{"compound": "ThBN", "space_group": "Cmcm", "system": "element: B", "method": "PET-MAD, harmonic, on a structure that the potential relaxed and DFT didn't", "lowest optical phonon at Γ (negative if imaginary) by a learned potential [cm⁻¹]": 101, "highest phonon at Γ without the LO shift by a learned potential [cm⁻¹]": 960, "lowest phonon among the waves that double the cell (negative if imaginary) by a learned potential [cm⁻¹]": 67, "most imaginary phonon (negative, or 0 if there is none) by a learned potential [cm⁻¹]": 0, "top of the phonon spectrum by a learned potential [cm⁻¹]": 961, "mean phonon frequency by a learned potential [cm⁻¹]": 386}
{"compound": "Cs2LiVO4", "space_group": "Pmn21", "method": "r²SCAN, static, by perturbation theory", "powder's static d [pm/V]": 3.15, "static d for like polarisations in the best direction [pm/V]": 4.33}
{"compound": "lithium gallate", "space_group": "Pmc2₁", "method": "a calculation of effective masses (r²SCAN on HSE06's structure, without spin-orbit coupling)", "hole mass in the lightest direction [mₑ]": 1.32, "hole mass in the heaviest direction [mₑ]": 8.62, "holes' distance to the next band at their edge [eV]": 0.04, "electrons' least distance to the next band, among the states near their edge [eV]": 2.99, "holes' least distance to the next band, among the states near their edge [eV]": 0.02}
{"compound": "K₃BaHTe₂", "space_group": "I4mm", "method": "DD-r²SCANH with spin-orbit coupling", "calculated band gap [eV]": 3.32}
{"compound": "calcite-type indium borate", "method": "B3LYP", "net magnetic moment [μB per atom]": 0.00}
{"compound": "KSbP₂S₆", "space_group": "P2₁", "method": "r²SCAN", "electronic permittivity": 5.79}
{"compound": "manganese(III) chloride", "space_group": "Cc", "method": "r²SCAN+rVV10", "net magnetic moment [μB per atom]": 0.00}
{"compound": "cubic zinc cyanide", "space_group": "P4̄3m", "method": "HSE06", "calculated band gap [eV]": 7.78}
{"compound": "Sr₅Hg₇Ti₁₂O₃₆", "space_group": "Immm", "method": "r²SCAN", "formation energy [eV per atom]": -2.66}
{"compound": "CsCu₃S₂", "space_group": "P3̄m1", "method": "HSE06", "calculated least direct gap [eV]": 3.18, "density [g/cm³]": 3.71, "energy above competing phases [meV/atom]": -65}
{"compound": "K2Na3LiSb2", "space_group": "P-4m2", "method": "HSE06", "calculated band gap [eV]": 1.60}
{"compound": "KP2", "space_group": "P21/m", "system": "no spin", "method": "r²SCAN+rVV10", "formation energy [eV per atom]": -0.45}
{"compound": "Na₃CuOTe", "space_group": "I4mm", "method": "r²SCAN", "volume [Å³ per atom]": 23.8}
{"compound": "ZrIBr", "space_group": "P-6m2", "method": "r²SCAN+rVV10", "formation energy [eV per atom]": -1.24}
{"compound": "Sc3ZnC4", "space_group": "Immm", "system": "wavelength: 633, thickness: 10", "method": "GGA-PBE", "chroma C*": 6, "share of sunlight that a flat surface absorbs [%]": 53, "share of daylight that a film 10 nm thick passes [%]": 36, "width of the hyperbolic range of photon energy [eV]": 0.00}
{"compound": "Pt3Bi2Te2", "space_group": "R-3m", "system": "element: Pt", "method": "r²SCAN", "mean screening shift of Pt 4f7/2 [eV]": 0.65}